First-principles data

We ran r2SCAN on the Zn₃TeS₂ (010) surface in Cc, monoclinic and found that its ionisation energy is 5.86 eV.

We ran r2SCAN on the (110) surface of K2Zn3O4 in C2/c and found that its ionisation energy is 3.09 eV.

When the lithium cyanamide (101) surface in I4/mmm, tetragonal is calculated with r2SCAN+rVV10, the ionisation energy is 4.67 eV.

When the (011) surface of MnTaNbO6 in P21212 is calculated with r2SCAN, the ionisation energy is 5.27 eV.

When the MgHg₂Se₂S (100) surface in Cmc2₁, orthorhombic is calculated with r2SCAN+rVV10, the ionisation energy is 6.18 eV.

We ran r2SCAN+rVV10 on the (110) surface of Y3GaO6 in Cmc21 and found that its ionisation energy is 5.63 eV.

We ran r2SCAN on the Sr₅Au₂O₈ (101) surface in I4/mmm, tetragonal and found that its ionisation energy is 4.74 eV.

We ran r2SCAN+D4 on the VS₃ (001) surface in P2₁/m, monoclinic and found that its ionisation energy is 5.19 eV.

When the AlWO₄ (201̄) surface in C2/m, monoclinic is calculated with r2SCAN+U, the ionisation energy is 6.08 eV.

We ran r2SCAN+U+rVV10 on the normal spinel cobalt gallate (100) surface and found that its ionisation energy is 5.81 eV.

We ran r2SCAN on the La₂Hg₃O₆ (011̄2) surface in R3̄c, rhombohedral and found that its ionisation energy is 5.96 eV.

We ran r2SCAN on the AgCu₂PS₄ (010) surface in Pmn2₁, orthorhombic and found that its ionisation energy is 5.35 eV.

We ran r2SCAN on the Sc₆IrO₁₂ (0001) surface in R3̄, rhombohedral and found that its ionisation energy is 6.31 eV.

We ran r2SCAN+rVV10 on the Mg₂HgZnSe₄ (102) surface in I4̄2m, tetragonal and found that its ionisation energy is 6.14 eV.

We ran PBEsol on the RbK₃Li₁₂Si₄O₁₆ (130) surface in I4/m, tetragonal and found that its ionisation energy is 3.83 eV.

We ran r2SCAN on the (001) surface of CaMgGe in P4/nmm and found that its ionisation energy is 2.15 eV.

When the (010) surface of LiGaS2 in Pna21 is calculated with r2SCAN, the ionisation energy is 6.62 eV.

We ran r2SCAN+rVV10 on the Cu₂ZnSiTe₂Se₂ (100) surface in C2, monoclinic and found that its ionisation energy is 4.75 eV.

We ran r2SCAN on the lanthanum(III) molybdate (110) surface in C2/c, monoclinic and found that its ionisation energy is 8.29 eV.

When the (01-12) surface of delafossite AgInO2 in R-3m is calculated with r2SCAN, the ionisation energy is 5.49 eV.

When the (110) surface of Ni2Mn3O8 in Pmn21 is calculated with r2SCAN+U+rVV10, the ionisation energy is 5.95 eV.

When the CaScGaO₄ (112̄0) surface in R3m, rhombohedral is calculated with r2SCAN, the ionisation energy is 5.01 eV.

When the Sr₂VN₃ (010) surface in C2/c, monoclinic is calculated with r2SCAN, the ionisation energy is 2.29 eV.

When the PbSnSe₂ (101̄7) surface in R3̄m, rhombohedral is calculated with RPBE, the ionisation energy is 4.35 eV.

We ran r2SCAN+rVV10 on the (001) surface of CsI2 in I4/mmm and found that its ionisation energy is 6.45 eV.

We ran r2SCAN+rVV10 on the samarium(III) telluride (011) surface in Immm, orthorhombic (remark: 4f levels left out) and found that its ionisation energy is 5.58 eV.

When the Mg₃PON₃ (110) surface in Pmn2₁, orthorhombic is calculated with r2SCAN+rVV10, the ionisation energy is 3.93 eV.

We ran r2SCAN on the Lu₂CdO₄ (100) surface in Fd3̄m, cubic and found that its ionisation energy is 4.92 eV.

We ran r2SCAN on the GeVF₅ (110) surface in C2/c, monoclinic and found that its ionisation energy is 5.09 eV.

When the praseodymium phosphate (100) surface in I4₁/amd, tetragonal is calculated with r2SCAN (remark: 4f levels left out), the ionisation energy is 7.22 eV.

We ran r2SCAN on the barium indate (010) surface in Ima2, orthorhombic and found that its ionisation energy is 5.41 eV.

We ran r2SCAN on the BaSr(O₂)₂ (100) surface in C2/m, monoclinic and found that its ionisation energy is 4.79 eV.